DFT results

1. gas-phase H2 activation by Rh(acac)(cod) leading to the oxidative addition product RhH2(acac)(cod), acac: acetylacetonate, cod: 1,5-cyclooctadiene: transition-state theory with Eckart tunneling on ωB97M-V//ωB97X-D3(BJ) (remark: this method missed its lab check on rates; may be far slower at low pressure) decadic logarithm of the fraction of reactive collisions in the infinite-pressure limit at 100 °C -14.3, decadic logarithm of the fraction of reactive collisions in the infinite-pressure limit at 200 °C -12.0, decadic logarithm of the fraction of reactive collisions in the infinite-pressure limit at 300 °C -10.5, decadic logarithm of the fraction of reactive collisions in the infinite-pressure limit at 400 °C -9.4
2. HCN* → CH* + N* on Rh(111) precovered with 2.0 CN/nm², slab cell with a surface area of 1.01 nm²: harmonic transition-state theory on rev-vdW-DF2 (remark: this method missed its lab check on clean surfaces' barriers; any barrier to entering the layer is left out) log10 of the reactive sticking coefficient at 300 °C, neglecting site blocking by the layer 0.0
3. gas-phase reaction [ZnHCl]2 → 2 ZnHCl: a collision-limit estimate on ωB97M(2)//PBE0-D3(BJ) (remark: not checked against measurements) upper bound on log10(k∞/s⁻¹) at 200 °C 8.2, upper bound on log10(k∞/s⁻¹) at 300 °C 9.6, upper bound on log10(k∞/s⁻¹) at 400 °C 10.6
4. 180°-twisted (antiparallel) HfSe2 bilayer whose stacking slides from AbC AcB to AbC BaC, under +2% biaxial strain, stacking listed bottom to top, anions in uppercase: rev-vdW-DF2 (remark: not checked against measurements; sensitive to the choice of valence shells) energy per unit area required to separate the layers 17.64 meV Å⁻², interlayer sliding barrier 13.64 meV per unit cell, sliding energy barrier per unit area 1.086 meV Å⁻², peak interlayer shear stress τ_max 249 MPa
5. the gas-phase reaction BiMe2(NHtBu) → BiMe2 + NHtBu: r2SCAN-D4//PBE0-D3(BJ) (remark: not checked against measurements) bond dissociation enthalpy at 298 K 192.4 kJ mol⁻¹
6. reaction MoH2Cp2* → MoH2(Cp)* + (Cp)* on Mo(110) precovered with 11.4 H per nm², slab cell with a surface area of 1.75 nm²: harmonic transition-state theory on RPBE//rev-vdW-DF2 (remark: an adsorbed state may be short-lived; may be too fast, as any rise to the separated fragments isn't counted) log10 k_f(200 °C) in s⁻¹ 12.3, log10 k_f(300 °C) in s⁻¹ 12.3, log10 k_f(400 °C) in s⁻¹ 12.3
7. CoSi2 (Fm-3m), fluorite structure, uniaxial tension along [110], all other stress components relaxed: RPBE (remark: past the first instability in r2SCAN) Cauchy stress at 14.4% tensile strain 23.2 GPa, Cauchy stress at 14.7% tensile strain 23.3 GPa
8. otherwise H-passivated Si(001)-2×1 surface, reaction GeH2(g) → GeH2* (addition to dangling bonds; the Ge atom bridges the two sites) at the two atoms of one dimer (bare Ge and bare Ge), in-plane supercell area 2.36 nm²: RPBE//r2SCAN+rVV10 (remark: not checked against measurements) reaction energy with the separated reactants as the zero of energy, to the product -1.90 eV
9. interstitial Hf near the interface of monoclinic HfO2(001) on amorphous SiO2, 1.1 Å into the amorphous SiO2 from interface 2, bonded to 5 O at charge +4, bonded to 6 O at charge -2: DFT-r2SCAN (remark: one site in one model; includes a wider rearrangement of the stack; the defect moves or rebonds away from this site; the same calculation in HSE06 missed its lab check) effective Hubbard correlation energy U of the defect at charge +2 1.95 eV, effective Hubbard correlation energy U of the defect at charge +1 -0.77 eV, effective Hubbard correlation energy U of the defect at charge 0 1.98 eV, effective Hubbard correlation energy U of the defect at charge -1 -0.22 eV
10. low-cristobalite SiO2(101) with 4.9 single silanol groups per square nanometre, reaction O-AlMe(OiPr)* → O-AlMe(OH)* + MeCH=CH2 (alkene elimination; following O-H* + AlMe2(OiPr) → O-AlMe(OiPr)* + CH4; the grafted Al is bonded to one O and one OH of the surface), in-plane supercell area 1.63 nm²: transition-state theory on HSE06-D3(BJ)//r2SCAN+rVV10 (remark: not checked against measurements) log10(k/s⁻¹) at 100 °C -14.6, log10(k/s⁻¹) at 200 °C -8.7, log10(k/s⁻¹) at 300 °C -4.9, log10(k/s⁻¹) at 400 °C -2.2
11. gas-phase ion-pair formation e⁻ + RhCp(chd) → Rh(chd)⁺ + Cp⁻ + e⁻, chd: 1,3-cyclohexadiene: B2GP-PLYP-D3(BJ)//ωB97X-D3(BJ) (remark: not checked against measurements) thermodynamic threshold energy at 0 K 8.72 eV
12. clean p(2×2)-reconstructed Ge(100) surface with asymmetric (buckled) dimers after uptake of 12.5 N atoms/nm², 1.28 nm² slab cell: r2SCAN+rVV10 (remark: a rebuilt layer, which a real surface needn't reach; from a provisional projection) mean ICOHP of the intact Ge–Ge back bonds before modification, for surface Ge bonded to 3 N of the added atoms -5.13 eV, ICOHP_avg,after of retained Ge–Ge back bonds for surface Ge coordinated by 3 added N -4.74 eV
13. alpha-Al2O3, hydrogen in an interstitial position, net spin moment: 1 μB for charge 0, 0 μB for charge -1: DFT-HSE06 (remark: one charge is never the lowest (negative U); such energies were too low in their lab check) vertical transition energy for radiative electron capture, initial charge state 0 0.80 eV, vertical absorption energy for exciting an electron from the defect at charge -1 to the conduction band 5.67 eV, E_em for hole capture at q = -1 (vertical, if radiative) 2.44 eV, vertical optical ionization energy, hole to the valence band, initial charge state 0 7.31 eV
14. gas-phase reaction Ta(OEt)5 + H2O → Ta(OH)(OEt)4 + EtOH: PBE0-D3(BJ) (remark: not checked against measurements; the saddle lies below the separated products; the reactants first form a complex; the barrier from the reactants' complex may be much higher) ΔH^‡ at 298 K for one step, referenced to isolated reactants -18.4 kJ mol⁻¹, ΔS_act at 298 K, 1 bar (one step, reactants at infinite separation) -169 J/(mol K)
15. gas-phase reaction Mg(NMe2)2 + NH3 → Mg(NH2)(NMe2) + HNMe2: ωB97M(2)//PBE0-D3(BJ) (remark: not checked against measurements) ΔH_rxn at 298 K -11.3 kJ mol⁻¹
16. antimony-doped Si3Ge (P-4m2) containing 7.5×10²⁰ cm⁻³ of substitutional Sb_Ge (6.25% of that sublattice), atomically ordered alloy, neutral dopants on a regular lattice, r2SCAN cell of the dopant-free crystal, SOC off: TASK on r2SCAN geometries (remark: the same calculation in HSE06 missed its lab check) calculated dopant-induced band-gap change ΔE_g between host-derived band edges -0.100 eV